DFT results

Compound	System	Method	Remark	Result
amorphous ternary oxide containing gallium and zinc in a mole ratio of 5 to 1	O atom (bonded to 3 Ga; 2.92 Å from the defect) at interstitial H (charge -1; as a hydroxyl; nearest metals Ga at 2.5 Å, Ga at 2.5 Å, Ga at 2.5 Å, Zn at 2.6 Å and Ga at 3.2 Å)	HSE06 on r2SCAN geometries	such values missed their lab check; a learned potential made the glass; metals trap two of the electrons	¹⁷O NMR quadrupolar coupling parameter C_Q 5.28 MHz
amorphous In-Ga-Zn oxide (In:Ga:Zn = 3:1:2)	O atom (bonded to 3 In; 3.22 Å from the defect) at interstitial H (charge -1; as H on metal; nearest metals Zn at 1.7 Å, In at 1.8 Å, In at 2.8 Å, In at 2.8 Å and Ga at 3.4 Å)	LAK on r2SCAN geometries	such values missed their lab check; a learned potential made the glass; usually not the lowest form at this charge	¹⁷O NMR quadrupolar coupling parameter C_Q 4.20 MHz
amorphous ternary oxide containing indium and zinc in a mole ratio of 1 to 2	O atom (bonded to 4 In; 3.97 Å from the defect) at an O vacancy holding one H (charge +1; as H on metal; the missing O was bonded to 2 In and 2 Zn; nearest metals Zn at 1.9 Å, In at 2.0 Å, Zn at 2.3 Å, In at 2.4 Å and Zn at 3.3 Å)	LAK on r2SCAN geometries	such values missed their lab check; a learned potential made the glass	¹⁷O NMR quadrupolar coupling parameter C_Q 3.13 MHz
amorphous In-Ga-Zn oxide (In:Ga:Zn = 10:1:1)	O atom (bonded to 3 In; to 4 In without the defect; 2.38 Å from the defect) at an O vacancy (charge +2; the missing O was bonded to 4 In; nearest metals In at 2.1 Å, In at 2.2 Å, In at 2.5 Å, In at 2.6 Å and Zn at 3.4 Å)	HSE06 on r2SCAN geometries	such values missed their lab check; a learned potential made the glass	¹⁷O NMR quadrupolar coupling parameter C_Q 5.28 MHz
amorphous ternary oxide containing indium and gallium in a mole ratio of 1 to 1	O atom (bonded to 1 In and 2 Ga at 1.94 to 2.04 Å), no defects, quench #7	DFT-r2SCAN	such values missed their lab check; a learned potential made the glass	¹⁷O NMR quadrupolar coupling parameter C_Q 5.71 MHz; asymmetry parameter of the nuclear quadrupole interaction 0.58
amorphous In-Zn oxide (In:Zn = 1:5)	O atom (bonded to 4 Zn; 3.37 Å from the defect) at an O vacancy (charge 0; the missing O was bonded to 1 In and 3 Zn; nearest metals Zn at 1.7 Å, Zn at 1.9 Å, Zn at 2.0 Å, In at 2.6 Å and Zn at 3.1 Å)	DFT-r2SCAN	such values missed their lab check; a learned potential made the glass; it may ionize in a larger cell	¹⁷O NMR quadrupolar coupling parameter C_Q -2.70 MHz; asymmetry parameter of the nuclear quadrupole interaction 0.88
amorphous ternary oxide containing indium and gallium in a mole ratio of 2 to 1	O atom (bonded to 4 In at 2.08 to 2.24 Å), no defects, quench #5	DFT-r2SCAN	such values missed their lab check; a learned potential made the glass	¹⁷O NMR quadrupolar coupling parameter C_Q 2.33 MHz; asymmetry parameter of the nuclear quadrupole interaction 0.37
amorphous ternary oxide containing gallium and zinc in a mole ratio of 1 to 5	O atom (bonded to 1 Ga and 3 Zn; 3.04 Å from the defect) at an O vacancy (charge +2; the missing O was bonded to 4 Zn; nearest metals Zn at 1.9 Å, Zn at 2.0 Å, Zn at 2.3 Å, Zn at 2.4 Å and Ga at 2.9 Å)	LAK on r2SCAN geometries	such values missed their lab check; a learned potential made the glass	¹⁷O NMR quadrupolar coupling parameter C_Q 3.28 MHz
amorphous ternary oxide containing gallium and zinc in a mole ratio of 1 to 2	O atom (bonded to 4 Zn; 3.56 Å from the defect) at interstitial H (charge -1; as a hydroxyl; nearest metals Zn at 2.4 Å, Zn at 2.5 Å, Ga at 2.6 Å, Zn at 2.7 Å and Ga at 3.2 Å)	DFT-r2SCAN	such values missed their lab check; a learned potential made the glass; the structure isn't a minimum in HSE06; metals trap two of the electrons, and in HSE06 such forms are almost never as stable as charge +1; includes a lasting rearrangement of the glass	¹⁷O NMR quadrupolar coupling parameter C_Q -1.78 MHz; asymmetry parameter of the nuclear quadrupole interaction 0.82
non-crystalline In–Ga–Zn oxide with [In]:[Ga]:[Zn] = 1:1:4	O atom (bonded to 2 In and 2 Zn; 2.88 Å from the defect) at an O vacancy holding one H (charge +1; as H on metal; the missing O was bonded to 2 In and 2 Zn; nearest metals In at 1.9 Å, Zn at 2.0 Å, Zn at 2.2 Å, In at 3.0 Å and Ga at 3.0 Å)	HSE06 on r2SCAN geometries	such values missed their lab check; a learned potential made the glass	¹⁷O NMR quadrupolar coupling parameter C_Q 2.06 MHz
amorphous In-Ga-Zn oxide (In:Ga:Zn = 1:4:1)	O atom (bonded to 2 In, 1 Ga and 1 Zn at 1.83 to 2.28 Å), defect-free, quenched sample 7	DFT-r2SCAN	such values missed their lab check; a learned potential made the glass	¹⁷O NMR quadrupolar coupling parameter C_Q -3.28 MHz; asymmetry parameter of the nuclear quadrupole interaction 0.76
non-crystalline In–Ga–Zn oxide with [In]:[Ga]:[Zn] = 2:1:3	O atom (bonded to 4 Zn; 3.29 Å from the defect) at an O vacancy (charge +2; the missing O was bonded to 2 In and 2 Zn; nearest metals Zn at 1.8 Å, In at 2.6 Å, Zn at 2.6 Å, In at 2.7 Å and In at 3.4 Å)	HSE06 on r2SCAN geometries	such values missed their lab check; a learned potential made the glass; includes a lasting rearrangement of the glass	¹⁷O NMR quadrupolar coupling parameter C_Q 2.96 MHz
amorphous ternary oxide containing indium and gallium in a mole ratio of 1 to 5	O atom (bonded to 3 Ga; 2.87 Å from the defect) at interstitial H (charge -1; as H on metal; nearest metals Ga at 1.6 Å, Ga at 2.3 Å, Ga at 2.4 Å, Ga at 2.9 Å and In at 3.2 Å)	HSE06 on r2SCAN geometries	such values missed their lab check; a learned potential made the glass; usually not the lowest form at this charge	¹⁷O NMR quadrupolar coupling parameter C_Q 6.46 MHz
non-crystalline In–Ga–Zn oxide with [In]:[Ga]:[Zn] = 3:1:1	O atom (bonded to 2 In and 2 Ga; 3.63 Å from the defect) at interstitial H (charge -1; as H on metal; nearest metals In at 1.8 Å, In at 2.0 Å, Ga at 3.2 Å, Zn at 3.3 Å and Ga at 3.5 Å)	DFT-r2SCAN	such values missed their lab check; a learned potential made the glass; usually not the lowest form at this charge	¹⁷O NMR quadrupolar coupling parameter C_Q 1.63 MHz; asymmetry parameter of the nuclear quadrupole interaction 0.82
amorphous ternary oxide containing indium and zinc in a mole ratio of 1 to 3	O atom (bonded to 1 In and 3 Zn; 3.22 Å from the defect) at interstitial H (charge -1; as a hydroxyl; nearest metals Zn at 2.2 Å, Zn at 2.4 Å, Zn at 2.5 Å, Zn at 2.5 Å and Zn at 2.6 Å)	LAK on r2SCAN geometries	such values missed their lab check; a learned potential made the glass; it may ionize in a larger cell; metals trap two of the electrons, and in HSE06 such forms are almost never as stable as charge +1	¹⁷O NMR quadrupolar coupling parameter C_Q -1.55 MHz
amorphous ternary oxide containing indium and gallium in a mole ratio of 1 to 2	O atom (of a hydroxyl; neighbours Ga at 1.89 Å (which has 5 O), Ga at 1.94 Å (4 O); H at 0.984 Å; 0.98 Å from the defect) at an O vacancy holding two H (charge +2; as one H on metal and a hydroxyl; the missing O was bonded to 3 Ga; nearest metals Ga at 2.0 Å, Ga at 2.1 Å, Ga at 2.3 Å, Ga at 2.8 Å and Ga at 3.1 Å)	DFT-r2SCAN	such values missed their lab check; a learned potential made the glass	¹⁷O NMR quadrupolar coupling parameter C_Q 7.32 MHz; asymmetry parameter of the nuclear quadrupole interaction 0.52